{"compound": "gaseous NiF2", "system": "name: nickel difluoride", "method": "ωB97X-D3(BJ)", "Hirshfeld charge on Ni [e]": 0.57, "Hirshfeld partial charge on each fluorine atom [e]": -0.29, "Hirshfeld ρs(Ni)": 1.68, "Hirshfeld spin population ρ_spin of each F": 0.16}